compound; theory; result
CH3CNHC adsorbed on Rh(111); rev-vdW-DF2; "shortest bond from adsorbate C to surface Rh 1.94 Å; longest C-N bond length within the adsorbate 1.43 Å; N-H bond length within the adsorbate 1.03 Å; C-C bond length within the adsorbate 1.49 Å; C-H bond length within the adsorbate 1.10 Å"
CH3NC(CH2)NCH2 adsorbed on Si-terminated MnP-type RhSi(011) (axes b < a < c); rev-vdW-DF2; "shortest bond from adsorbate C to surface Rh 2.22 Å; shortest bond from adsorbate N to surface Si 1.81 Å; longest C-N bond length within the adsorbate 1.47 Å; C-C bond length within the adsorbate 1.41 Å"